Calculated properties

formula & space group & system & functional & remark & result \\
\hline
Na8InHg3Pb4 & P-6m2 & +3% biaxial strain in the (0001) plane, other dimensions held & PBEsol+D3(BJ) & doubtful: it includes the strain energy of another functional's geometry & E_strain 42.26 meV atom⁻¹ \\
CuMg₆Sn & Amm2 & +2% equibiaxial strain in (001) & CHGNet 0.3.0 (machine-learned potential) & - & average volume per atom 21.5 Å3/atom \\
Sc2HfO5 & Cmc21 & - & MACE-MPA-0 (machine-learned potential) & - & average volume per atom 13.7 Å3/atom \\
tetragonal perovskite BaO₃Ti & - & +1.5% equibiaxial strain in (100), other strain components zero & PBE & - & E_strain 4.665 meV atom⁻¹; mean in-plane stress (negative in compression) 3.565 GPa \\
SSe₃W₂ & P3m1 & -0.5% uniaxial strain parallel to [11̄00] & r2SCAN & doubtful & CBM effective mass 0.46 mₑ \\
MnFe2Pd4Pt5 & Pmm2 & - & PBE & - & magnetic moment per atom 1.07 μB per atom \\
BrClLi₂ & R3̄m & - & LDA & - & elastic modulus C33 69.04 GPa; elastic modulus C44 23.61 GPa; polycrystalline Poisson's ratio ν (Hill average) 0.231; polycrystalline longitudinal sound velocity 4.664 km/s; aggregate shear-wave velocity VS 2.758 km/s; Debye temperature from elastic constants 353.7 K \\
PtSiZr & F4̄3m & -1% equibiaxial strain in (001) & PBE & - & theoretical density 9.162 g/cm³; nearest-neighbor distance averaged over all atoms 2.645 Å; minimum first-shell coordination distance d_min of Si 2.645 Å; longest Si bond length in the first coordination shell 2.645 Å; out-of-plane strain normal to (001) 1.139 % \\
PbH2GeO4 & I-42d & - & r2SCAN & - & CBM effective mass 1.98 mₑ \\
Al₂CaO₆Zr & I4̄2m & - & MACE-MPA-0+D3(BJ) (machine-learned potential) & - & min. optical phonon freq. at Γ (imag. as negative) -250.3 cm-1 \\
CdPbS₂ & I4/mcm & under an applied pressure of 3 GPa & r2SCAN & - & length of lattice vector a 7.158 Å; lattice constant c 6.782 Å; theoretical density 7.335 g/cm³; nearest-neighbor distance averaged over all atoms 2.702 Å; minimum first-shell coordination distance d_min of S 2.567 Å; longest S bond length in the first coordination shell 2.567 Å \\
BrH₅Rb₂Sn₂ & P4/mmm & - & optB86b-vdW & - & calculated bandgap 0.00 eV \\